First-principles data

O migration along the Σ5 (210)[001] symmetric tilt grain boundary in fcc Ir by RPBE (remark: the same calculation in r2SCAN missed its lab check) -> E_seg relative to the most stable bulk Ir site (negative = bound) -1.24 eV